[PBE+D3(BJ)] GaIn3Se3Te (P3m1), substitutional arsenic impurity at the selenium site (site 1 of 3), 1 in 12 (remark: doubtful: the moment doesn't fit the electron count, so bands are partly filled on this k-mesh): total spin moment per cell = 0.782 Bohr magnetons, maximum local spin moment = 0.067 Bohr magnetons
[PW91] TaC (tantalum(IV) carbide), (110) slab, about 10 Å thick: near-Fermi-level density of states (DOS, window half-width ≈ 0.2 eV) = 0.375 states/eV per atom